An O atom (of a hydroxyl; neighbours Ga at 1.95 Å (which has 5 O), Ga at 2.18 Å (5 O); H at 0.965 Å; 0.97 Å from the defect) at interstitial H (charge -1; as a hydroxyl; nearest metals Ga at 2.6 Å, Ga at 2.7 Å, Ga at 2.8 Å, Ga at 2.9 Å and Ga at 3.0 Å) in a-InGaO (In:Ga = 1:5) was studied in DFT (r2SCAN) (remark: such values missed their lab check; a learned potential made the glass; metals trap two of the electrons, and in HSE06 such forms are almost never as stable as charge +1; includes a lasting rearrangement of the glass), where its quadrupole coupling C_Q of ¹⁷O equals -7.00 MHz and its field-gradient asymmetry η equals 0.35.
An O atom (bonded to 4 In; 3.70 Å from the defect) at an O vacancy (charge 0; the missing O was bonded to 2 In and 1 Ga; nearest metals Ga at 1.5 Å, In at 1.8 Å, In at 2.3 Å, Ga at 3.4 Å and Ga at 3.4 Å) in a-InGaO (In:Ga = 1:2) was studied in LAK on r2SCAN geometries (remark: such values missed their lab check; a learned potential made the glass), where its quadrupole coupling C_Q of ¹⁷O equals 4.27 MHz.
Within DFT (r2SCAN), an O atom (bonded to 1 Ga and 2 Zn; 1.94 Å from the defect) at interstitial H (charge -1; as a hydroxyl; nearest metals Ga at 2.3 Å, Ga at 2.3 Å, Zn at 2.8 Å, Zn at 3.0 Å and In at 3.0 Å) in amorphous In-Ga-Zn-O (In:Ga:Zn = 1:2:1) (remark: such values missed their lab check; a learned potential made the glass; metals trap two of the electrons, and in HSE06 such forms are almost never as stable as charge +1; includes a lasting rearrangement of the glass) is found to have a quadrupole coupling C_Q of ¹⁷O of 5.30 MHz and a field-gradient asymmetry η of 0.37.
An O atom (bonded to 3 Ga; to 4 Ga without the defect; 2.30 Å from the defect) at an O vacancy holding one H (charge -1; as H on metal; the missing O was bonded to 2 Ga and 2 Zn; nearest metals Zn at 1.6 Å, Ga at 1.8 Å, Ga at 2.1 Å, Zn at 2.2 Å and Ga at 3.2 Å) in a-GaZnO (Ga:Zn = 5:1) was studied in LAK on r2SCAN geometries (remark: such values missed their lab check; a learned potential made the glass; metals trap two of the electrons), where its quadrupole coupling C_Q of ¹⁷O equals 4.08 MHz.
Within LAK on r2SCAN geometries, an O atom (bonded to 1 In, 1 Ga and 1 Zn; 2.70 Å from the defect) at interstitial H (charge -1; as H on metal; nearest metals Zn at 1.8 Å, In at 1.9 Å, Ga at 2.9 Å, Zn at 2.9 Å and In at 3.1 Å) in amorphous In-Ga-Zn-O (In:Ga:Zn = 1:4:1) (remark: such values missed their lab check; a learned potential made the glass; usually not the lowest form at this charge) is found to have a quadrupole coupling C_Q of ¹⁷O of 4.22 MHz.
An O atom (bonded to 3 In and 1 Zn; 2.64 Å from the defect) at an O vacancy holding two H (charge 0; as two H on metals; the missing O was bonded to 2 In and 2 Zn; nearest metals Zn at 2.1 Å, In at 2.3 Å, In at 2.5 Å, In at 3.0 Å and Zn at 3.3 Å) in amorphous In-Zn oxide (In:Zn = 2:1) was studied in DFT (r2SCAN) (remark: such values missed their lab check; a learned potential made the glass; includes a lasting rearrangement of the glass), where its quadrupole coupling C_Q of ¹⁷O equals 3.60 MHz and its field-gradient asymmetry η equals 0.02.
Within DFT (r2SCAN), an O atom (bonded to 4 Zn; 3.42 Å from the defect) at an O vacancy holding two H (charge 0; as two H on metals; the missing O was bonded to 1 Ga and 3 Zn; nearest metals Ga at 1.8 Å, Zn at 2.0 Å, Zn at 2.7 Å, Zn at 2.8 Å and Zn at 3.1 Å) in amorphous Ga-Zn oxide (Ga:Zn = 1:5) (remark: such values missed their lab check; a learned potential made the glass) is found to have a quadrupole coupling C_Q of ¹⁷O of -1.43 MHz and a field-gradient asymmetry η of 0.87.
An O atom (bonded to 2 In, 1 Ga and 1 Zn; 2.95 Å from the defect) at interstitial H (charge +1; as a hydroxyl; nearest metals Zn at 2.4 Å, In at 2.6 Å, In at 2.7 Å, In at 2.8 Å and In at 3.4 Å) in amorphous In-Ga-Zn-O (In:Ga:Zn = 3:1:1) was studied in HSE06 on r2SCAN geometries (remark: such values missed their lab check; a learned potential made the glass), where its quadrupole coupling C_Q of ¹⁷O equals 2.79 MHz.
Within LAK on r2SCAN geometries, an O atom (bonded to 1 Ga and 3 Zn; 3.50 Å from the defect) at an O vacancy (charge 0; the missing O was bonded to 4 Zn; nearest metals Zn at 1.4 Å, Zn at 1.4 Å, Zn at 1.7 Å, Zn at 3.1 Å and Zn at 3.4 Å) in a-GaZnO (Ga:Zn = 1:2) (remark: such values missed their lab check; a learned potential made the glass) is found to have a quadrupole coupling C_Q of ¹⁷O of -3.14 MHz.
An O atom (bonded to 2 Ga and 2 Zn; to 2 Ga and 1 Zn without the defect; 3.21 Å from the defect) at interstitial H (charge -1; as a hydroxyl; nearest metals Ga at 2.5 Å, Zn at 2.6 Å, Zn at 2.7 Å, Ga at 2.7 Å and Ga at 3.6 Å) in a-GaZnO (Ga:Zn = 1:1) was studied in LAK on r2SCAN geometries (remark: such values missed their lab check; a learned potential made the glass; metals trap two of the electrons; includes a lasting rearrangement of the glass), where its quadrupole coupling C_Q of ¹⁷O equals 2.37 MHz.
An O atom (bonded to 2 In and 1 Ga; 3.46 Å from the defect) at an O vacancy holding one H (charge -1; as H on metal; the missing O was bonded to 1 In and 2 Ga; nearest metals In at 1.5 Å, Ga at 2.1 Å, Ga at 2.1 Å, In at 3.2 Å and Ga at 3.4 Å) in a-InGaO (In:Ga = 2:1) was studied in LAK on r2SCAN geometries (remark: such values missed their lab check; a learned potential made the glass; the structure isn't a minimum in HSE06; it may ionize in a larger cell; metals trap two of the electrons, and in HSE06 such forms are almost never as stable as charge +1), where its quadrupole coupling C_Q of ¹⁷O equals 4.37 MHz.
An O atom (bonded to 3 In; 3.22 Å from the defect) at an O vacancy holding two H (charge +2; as one H on metal and a hydroxyl; the missing O was bonded to 3 In and 1 Zn; nearest metals Zn at 1.8 Å, In at 2.2 Å, In at 2.3 Å, In at 2.8 Å and In at 3.0 Å) in a-InZnO (In:Zn = 1:1) was studied in HSE06 on r2SCAN geometries (remark: such values missed their lab check; a learned potential made the glass), where its quadrupole coupling C_Q of ¹⁷O equals 4.62 MHz.
Within LAK on r2SCAN geometries, an O atom (bonded to 3 In at 2.07 to 2.12 Å) in a-InGaO (In:Ga = 3:1) (sample 6, generated by quenching, no defect introduced) (remark: such values missed their lab check; a learned potential made the glass) is found to have a quadrupole coupling C_Q of ¹⁷O of 3.90 MHz.
Within DFT (r2SCAN), an O atom (bonded to 2 In, 1 Ga and 1 Zn; 3.68 Å from the defect) at interstitial H (charge +1; as a hydroxyl; nearest metals Zn at 2.3 Å, Zn at 2.5 Å, Zn at 2.8 Å, Ga at 3.1 Å and Zn at 3.1 Å) in amorphous In-Ga-Zn-O (In:Ga:Zn = 3:1:2) (remark: such values missed their lab check; a learned potential made the glass) is found to have a quadrupole coupling C_Q of ¹⁷O of -2.80 MHz and a field-gradient asymmetry η of 0.68.
An O atom (bonded to 2 In, 1 Ga and 1 Zn; to 2 In and 2 Zn without the defect; 3.14 Å from the defect) at an O vacancy holding two H (charge +2; as one H on metal and a hydroxyl; the missing O was bonded to 2 In and 1 Ga; nearest metals Ga at 1.8 Å, In at 2.3 Å, In at 2.4 Å, Zn at 3.4 Å and Zn at 3.7 Å) in amorphous In-Ga-Zn-O (In:Ga:Zn = 5:1:6) was studied in HSE06 on r2SCAN geometries (remark: such values missed their lab check; a learned potential made the glass), where its quadrupole coupling C_Q of ¹⁷O equals -3.16 MHz.
An O atom (bonded to 4 Zn; 2.84 Å from the defect) at an O vacancy holding one H (charge -1; as H on metal; the missing O was bonded to 2 In and 2 Zn; nearest metals Zn at 1.9 Å, In at 1.9 Å, Zn at 2.1 Å, In at 2.4 Å and Zn at 2.7 Å) in a-InZnO (In:Zn = 1:3) was studied in HSE06 on r2SCAN geometries (remark: such values missed their lab check; a learned potential made the glass; it may ionize in a larger cell; metals trap two of the electrons, and in HSE06 such forms are almost never as stable as charge +1), where its quadrupole coupling C_Q of ¹⁷O equals 4.39 MHz.
Within DFT (r2SCAN), an O atom (of a hydroxyl; neighbours In at 2.21 Å (which has 6 O), In at 2.22 Å (5 O), In at 2.55 Å (4 O); H at 0.969 Å; 0.97 Å from the defect) at interstitial H (charge -1; as a hydroxyl; nearest metals In at 2.6 Å, Ga at 2.6 Å, In at 2.6 Å, In at 2.6 Å and Ga at 2.9 Å) in amorphous In-Ga-Zn-O (In:Ga:Zn = 3:2:1) (remark: such values missed their lab check; a learned potential made the glass; it may ionize in a larger cell; metals trap two of the electrons, and in HSE06 such forms are almost never as stable as charge +1) is found to have a quadrupole coupling C_Q of ¹⁷O of -6.66 MHz and a field-gradient asymmetry η of 0.15.
An O atom (bonded to 2 In and 2 Zn at 1.97 to 2.22 Å) in a-InZnO (In:Zn = 1:2) (sample 4, generated by quenching, no defect introduced) was studied in r2SCAN with semicore states (remark: such values missed their lab check; a learned potential made the glass), where its quadrupole coupling C_Q of ¹⁷O equals -1.20 MHz.
An O atom (bonded to 2 In and 2 Zn; 3.74 Å from the defect) at interstitial H (charge +1; as a hydroxyl; nearest metals Zn at 2.2 Å, Zn at 2.3 Å, Zn at 2.4 Å, Zn at 2.5 Å and Zn at 2.6 Å) in a-InZnO (In:Zn = 1:5) was studied in HSE06 on r2SCAN geometries (remark: such values missed their lab check; a learned potential made the glass), where its quadrupole coupling C_Q of ¹⁷O equals 2.09 MHz.
An O atom (bonded to 3 Ga at 1.84 to 1.91 Å) in am-Ga2O3 (sample 7, generated by quenching, no defect introduced) was studied in LAK on r2SCAN geometries (remark: such values missed their lab check; a learned potential made the glass), where its quadrupole coupling C_Q of ¹⁷O equals 4.94 MHz.
An O atom (bonded to 2 Ga and 1 Zn; 2.86 Å from the defect) at an O vacancy with one H 2.6 Å away (charge -1; as H on metal; the missing O was bonded to 2 In and 2 Zn; the metals nearest to the vacant site are In at 1.6 Å, In at 2.0 Å, Zn at 2.2 Å, Zn at 2.3 Å and Ga at 3.4 Å) in InGaZnO4 in a low-density amorphous state at 5.24 g/cm³ was studied in LAK on r2SCAN geometries (remark: such values missed their lab check; a learned potential made the glass; metals trap two of the electrons, and in HSE06 such forms are almost never as stable as charge +1), where its quadrupole coupling C_Q of ¹⁷O equals 4.19 MHz.
An O atom (bonded to 1 In, 1 Ga and 2 Zn; 2.65 Å from the defect) at interstitial H (charge -1; as a hydroxyl; nearest metals Ga at 2.3 Å, Ga at 2.4 Å, In at 2.8 Å, In at 2.8 Å and Zn at 2.9 Å) in amorphous In-Ga-Zn-O (In:Ga:Zn = 1:1:2) was studied in HSE06 on r2SCAN geometries (remark: such values missed their lab check; a learned potential made the glass; it may ionize in a larger cell; metals trap two of the electrons, and in HSE06 such forms are almost never as stable as charge +1; includes a lasting rearrangement of the glass), where its quadrupole coupling C_Q of ¹⁷O equals -2.40 MHz.
An O atom (bonded to 2 Ga and 1 Zn; 2.92 Å from the defect) at an O vacancy (charge 0; the missing O was bonded to 3 Ga; nearest metals Ga at 1.6 Å, Ga at 1.7 Å, Zn at 3.4 Å, Zn at 3.4 Å and Ga at 3.5 Å) in a-GaZnO (Ga:Zn = 2:1) was studied in HSE06 on r2SCAN geometries (remark: such values missed their lab check; a learned potential made the glass; includes a lasting rearrangement of the glass; the sign means little, as η is near 1), where its quadrupole coupling C_Q of ¹⁷O equals -4.57 MHz.
Within DFT (r2SCAN), an O atom (bonded to 1 In, 1 Ga and 2 Zn; 3.05 Å from the defect) at interstitial H (charge +1; as a hydroxyl; nearest metals Ga at 2.3 Å, In at 2.5 Å, Ga at 2.8 Å, In at 2.9 Å and Zn at 3.0 Å) in amorphous In-Ga-Zn oxide (In:Ga:Zn = 5:1:3) (remark: such values missed their lab check; a learned potential made the glass; includes a lasting rearrangement of the glass) is found to have a quadrupole coupling C_Q of ¹⁷O of 3.77 MHz and a field-gradient asymmetry η of 0.50.
Within r2SCAN with semicore states, an O atom (bonded to 3 In and 1 Zn at 2.04 to 2.20 Å) in amorphous In-Ga-Zn-O (In:Ga:Zn = 2:3:1) (sample 7, generated by quenching, no defect introduced) (remark: such values missed their lab check; a learned potential made the glass; the sign means little, as η is near 1) is found to have a quadrupole coupling C_Q of ¹⁷O of -1.92 MHz.
An O atom (bonded to 3 In and 1 Zn; 2.61 Å from the defect) at an O vacancy holding one H (charge +1; as H on metal; the missing O was bonded to 3 In; nearest metals In at 2.1 Å, In at 2.3 Å, In at 2.5 Å, In at 3.1 Å and In at 3.2 Å) in amorphous In-Ga-Zn-O (In:Ga:Zn = 4:1:1) was studied in HSE06 on r2SCAN geometries (remark: such values missed their lab check; a learned potential made the glass), where its quadrupole coupling C_Q of ¹⁷O equals 1.98 MHz.
Within DFT (r2SCAN), an O atom (bonded to 1 In, 1 Ga and 2 Zn; to 1 Ga and 2 Zn without the defect; 2.64 Å from the defect) at two interstitial H from a split H2 (charge 0; as one H on metal and a hydroxyl; the metals nearest to either H are Zn at 1.7 Å, Zn at 1.8 Å, Zn at 2.2 Å, In at 2.6 Å and In at 2.8 Å) in amorphous In-Ga-Zn-O (In:Ga:Zn = 2:1:3) (remark: such values missed their lab check; a learned potential made the glass) is found to have a quadrupole coupling C_Q of ¹⁷O of -1.98 MHz and a field-gradient asymmetry η of 0.49.
Within HSE06 on r2SCAN geometries, an O atom (bonded to 1 In and 2 Zn; 3.25 Å from the defect) at an O vacancy holding one H (charge +1; as H on metal; the missing O was bonded to 1 In and 2 Zn; nearest metals Zn at 1.7 Å, Zn at 1.7 Å, Zn at 2.8 Å, In at 3.0 Å and In at 3.3 Å) in amorphous In-Ga-Zn-O (In:Ga:Zn = 1:1:4) (remark: such values missed their lab check; a learned potential made the glass; includes a lasting rearrangement of the glass) is found to have a quadrupole coupling C_Q of ¹⁷O of 5.04 MHz.
An O atom (neighbours Zn at 2.00 Å (which has 4 O), In at 2.03 Å (5 O), In at 2.23 Å (6 O), In at 2.39 Å (6 O); 2.11 Å from the defect) at an O vacancy (charge +2; the missing O was bonded to 4 In; nearest metals In at 1.8 Å, In at 2.4 Å, In at 2.9 Å, In at 3.0 Å and Zn at 3.2 Å) in a-InZnO (In:Zn = 5:1) was studied in DFT (r2SCAN) (remark: such values missed their lab check; a learned potential made the glass), where its quadrupole coupling C_Q of ¹⁷O equals -1.65 MHz and its field-gradient asymmetry η equals 0.19.
An O atom (bonded to 4 In; 2.85 Å from the defect) at interstitial H (charge -1; as a hydroxyl; nearest metals In at 2.6 Å, In at 2.7 Å, In at 2.7 Å, In at 2.7 Å and In at 2.9 Å) in am-In2O3 was studied in HSE06 on r2SCAN geometries (remark: such values missed their lab check; a learned potential made the glass; it may ionize in a larger cell; metals trap two of the electrons, and in HSE06 such forms are almost never as stable as charge +1), where its quadrupole coupling C_Q of ¹⁷O equals 1.36 MHz.
Within DFT (r2SCAN), an O atom (bonded to 3 In and 1 Ga; 2.69 Å from the defect) at an O vacancy holding two H (charge +2; as one H on metal and a hydroxyl; the missing O was bonded to 2 In and 1 Ga; nearest metals Ga at 1.8 Å, In at 2.3 Å, In at 2.9 Å, In at 3.7 Å and Ga at 3.7 Å) in amorphous In-Ga oxide (In:Ga = 1:1) (remark: such values missed their lab check; a learned potential made the glass) is found to have a quadrupole coupling C_Q of ¹⁷O of 2.67 MHz and a field-gradient asymmetry η of 0.29.
An O atom (bonded to 2 Ga and 1 Zn at 1.85 to 1.94 Å) in amorphous In-Ga-Zn-O (In:Ga:Zn = 1:3:2) (sample 6, generated by quenching, no defect introduced) was studied in LAK on r2SCAN geometries (remark: such values missed their lab check; a learned potential made the glass; the sign means little, as η is near 1), where its quadrupole coupling C_Q of ¹⁷O equals 5.43 MHz.